First-principles data

Compound & Functional & Remark & High-frequency dielectric constant & Static dielectric constant κ \\
\hline
Sn0.47Zn0.3Zr0.23O1.7 glass & r2SCAN+rVV10 & a learned potential made the glass & 4.32 & 16.1 \\
Si–H glass (78 at.% Si and 22 at.% H, density 2.140 g/cm³) & r2SCAN+rVV10 & a learned potential made the glass & 13.2 & 14.9 \\
Si0.79Ti0.13Al0.08O1.96 glass & r2SCAN+rVV10 & a learned potential made the glass & 2.34 & 4.45 \\
O0.6364Zr0.1818Al0.1818 glass & r2SCAN+rVV10 & a learned potential made the glass & 3.87 & 16.7 \\
Ti0.6Ta0.21Nb0.19O2.2 glass & r2SCAN+rVV10 & a learned potential made the glass & 5.14 & 27.4 \\
Ge22S7Se66Te5 glass & r2SCAN+rVV10 & a learned potential made the glass & 6.49 & 8.40 \\
amorphous Hf59Y31Ta10 oxide & r2SCAN+rVV10 & a learned potential made the glass & 4.23 & 19.8 \\
Ge22In17Te61 glass & r2SCAN+rVV10 & a learned potential made the glass & 16.1 & 34.2 \\